Calculated properties

Calculations on ordered GaP₀.₅As₀.₂₅Sb₀.₂₅ [P3m1] (-2% uniaxial strain along [1-100]) with PBEsol yield a lowest q = 0 optical phonon frequency ν_opt (minus sign if imaginary) of 39.86 1/cm.

Calculations on yttrium tantalate [I4̄m2] with LDA yield a lowest q = 0 optical phonon frequency ν_opt (minus sign if imaginary) of 49.72 1/cm, a ⟨ε∞⟩ of 4.528, a zero-frequency electronic refractive index (directional average) of 2.128 and a double refraction (ne − no) of -0.110.

Calculations on AlMoW [Fmm2] with PBEsol yield a lowest q = 0 optical phonon frequency ν_opt (minus sign if imaginary) of 102.6 1/cm, an electron-phonon mass enhancement parameter λ of 0.817 and a conduction-electron mean free path at 300 K of 3.022 nm.

With r2SCAN, we obtain for Bi₃Fe₂Pd₂SbZr₄ [C2] (on the lattice of Zr4Fe2Ni2Bi3Sb) a lowest q = 0 optical phonon frequency ν_opt (minus sign if imaginary) of 83.43 1/cm.

Calculations on Ag₄Bi₃InSb₄ [Pm] (on the lattice of Ag4InSn3Sb4) with PBEsol yield a lowest q = 0 optical phonon frequency ν_opt (minus sign if imaginary) of 12.57 1/cm.

Calculations on ordered Cs₀.₅K₀.₅AuF₄ [Imm2] (on the lattice of CsRbAu2F8) with PBEsol yield a lowest q = 0 optical phonon frequency ν_opt (minus sign if imaginary) of -38.06 1/cm, a ⟨ε∞⟩ of 2.497 and a zero-frequency electronic refractive index (directional average) of 1.580.

With MACE-MPA-0 (machine-learned potential), we obtain for HfGeTe [P4/nmm] a lowest q = 0 optical phonon frequency ν_opt (minus sign if imaginary) of 74.69 1/cm.

Calculations on AlRu₂Si₂ [P3̄m1] with MACE-MPA-0 (machine-learned potential) yield a lowest q = 0 optical phonon frequency ν_opt (minus sign if imaginary) of 132.7 1/cm.

Calculations on AgMg₂Ti₃ [P4/mmm] with PET-OMat-S (machine-learned potential) yield a lowest q = 0 optical phonon frequency ν_opt (minus sign if imaginary) of 106.5 1/cm.

Calculations on BiCl₃FRb [Cm] with HSE06 yield a lowest q = 0 optical phonon frequency ν_opt (minus sign if imaginary) of 32.27 1/cm.

With CHGNet 0.3.0 (machine-learned potential), we obtain for NiCuSb2 [P-3m1] (+2% biaxial strain in the (11-20) plane) a lowest q = 0 optical phonon frequency ν_opt (minus sign if imaginary) of 56.75 1/cm.

Calculations on La₆LuO₂Sc [Fm3̄m] (-1% biaxial strain in the (001) plane) with r2SCAN yield a lowest q = 0 optical phonon frequency ν_opt (minus sign if imaginary) of 41.42 1/cm.

With r2SCAN, we obtain for Li2In2Se3Te [C2] a lowest q = 0 optical phonon frequency ν_opt (minus sign if imaginary) of 58.57 1/cm, a ⟨ε∞⟩ of 5.669 and a zero-frequency electronic refractive index (directional average) of 2.381.

Calculations on B₂Co₃Y [P6/mmm] (at 15 GPa) with HSEsol yield a lowest q = 0 optical phonon frequency ν_opt (minus sign if imaginary) of 184.4 1/cm.

With r2SCAN, we obtain for ordered Cs₀.₅K₀.₂₅Rb₀.₂₅CaSb [I4mm] (-1.5% uniaxial strain along [100], other dimensions held) a lowest q = 0 optical phonon frequency ν_opt (minus sign if imaginary) of 37.60 1/cm, a ⟨ε∞⟩ of 5.506 and a zero-frequency electronic refractive index (directional average) of 2.346.

With LDA, we obtain for ordered In₀.₂₅Ga₀.₂₅Al₀.₅Sb [P4̄2m] a lowest q = 0 optical phonon frequency ν_opt (minus sign if imaginary) of 44.63 1/cm.